Q: What does rev-vdW-DF2 give for CO-precovered Ir(111) (7.8 CO per nm²) with adsorbed O3 (1.03 nm² surface supercell) (remark: the layer rearranges into a higher form than its reference, and a lower one may exist; an adsorbed state may be short-lived; it may split as it lands)?
A: The shortest bond from adsorbate O to surface Ir is 2.00 Å and the longest O-O bond length within the adsorbate is 1.44 Å.